DFT results

compound  case  method  remark  infrared intensity I⊥ (per cell, field perpendicular to the surface plane) [km/mol]
bare Cu(100)  band of the rock of CH3 bonded to N (the 2nd highest in wavenumber of 4 such; one mode per cell) at the reacting site after the step SiMe3(NMe2) → SiMe3* + NMe2*, 1.0 nm² cell  r²SCAN+rVV10  not checked against measurements; the product may have lower forms  0.0